At the r2SCAN+rVV10 level, YTeSe (Immm) shows a minimum yttrium–selenium bond distance d_min of 2.79 Å and a shortest Te–Te bond length of 2.85 Å.
According to r2SCAN+rVV10, La₃Bi (Pm-3m) has a minimum lanthanum–bismuth bond distance d_min of 3.56 Å and a shortest La–La bond length of 3.56 Å.
According to r2SCAN+U, CoIn2SnO6 (R3) has a minimum tin–oxygen bond distance d_min of 2.04 Å, a minimum cobalt–oxygen bond distance d_min of 2.07 Å and a minimum indium–oxygen bond distance d_min of 2.12 Å.
According to r2SCAN+rVV10, LaSnBi (Cmcm) has a shortest Sn–Sn bond length of 2.92 Å, a shortest Bi–Bi bond length of 3.22 Å and a minimum lanthanum–tin bond distance d_min of 3.36 Å.
At the r2SCAN level, Nb3CTe3 (P21/m) shows a minimum niobium–carbon bond distance d_min of 2.16 Å and a minimum niobium–tellurium bond distance d_min of 2.76 Å.
According to r2SCAN+rVV10, CsRb2BiI6 (R3) has a minimum bismuth–iodine bond distance d_min of 3.08 Å, a minimum rubidium–iodine bond distance d_min of 3.59 Å and a minimum cesium–iodine bond distance d_min of 3.67 Å.
At the r2SCAN level, Y₂ZrGa₉ (P4/mmm) shows a shortest Ga–Ga bond length of 2.90 Å, a minimum zirconium–gallium bond distance d_min of 2.90 Å and a minimum yttrium–gallium bond distance d_min of 2.97 Å.
According to r2SCAN+rVV10, BaSrPtGe (R3m) has a minimum platinum–germanium bond distance d_min of 2.55 Å, a minimum strontium–germanium bond distance d_min of 3.21 Å and a minimum barium–platinum bond distance d_min of 3.32 Å.
At the r2SCAN level, Y₇In₃C₂ (Cmmm) shows a minimum yttrium–carbon bond distance d_min of 2.36 Å and a minimum yttrium–indium bond distance d_min of 3.36 Å.
According to r2SCAN, V₂CrRh₅ (Pbam) has a minimum vanadium–rhodium bond distance d_min of 2.60 Å and a minimum chromium–rhodium bond distance d_min of 2.61 Å.
According to r2SCAN, Nb₂WCo₉ (P4/mmm) has a shortest Co–Co bond length of 2.51 Å, a minimum tungsten–cobalt bond distance d_min of 2.51 Å and a minimum niobium–cobalt bond distance d_min of 2.55 Å.
According to r2SCAN+rVV10, Rb₂SeI₂Br₄ (I4/m) has a minimum selenium–bromine bond distance d_min of 2.59 Å, a minimum selenium–iodine bond distance d_min of 2.80 Å and a minimum rubidium–bromine bond distance d_min of 3.65 Å.
At the r2SCAN level, V₂Co₅GaB₂ (P4/mbm) shows a minimum cobalt–boron bond distance d_min of 1.99 Å, a minimum cobalt–gallium bond distance d_min of 2.40 Å and a minimum vanadium–boron bond distance d_min of 2.40 Å.
At the r2SCAN level, LaAgZn₃ (Cmcm) shows a shortest Zn–Zn bond length of 2.54 Å, a minimum silver–zinc bond distance d_min of 2.60 Å and a minimum lanthanum–zinc bond distance d_min of 3.22 Å.
At the r2SCAN level, Ca₂AgGa₄Al₃ (P-4m2) shows a minimum gallium–aluminum bond distance d_min of 2.49 Å, a minimum silver–gallium bond distance d_min of 2.63 Å and a minimum calcium–gallium bond distance d_min of 3.24 Å.
According to r2SCAN+U, Li3Fe2TiO6 (P-1) has a minimum titanium–oxygen bond distance d_min of 1.95 Å, a minimum iron–oxygen bond distance d_min of 2.02 Å and a minimum lithium–oxygen bond distance d_min of 2.06 Å.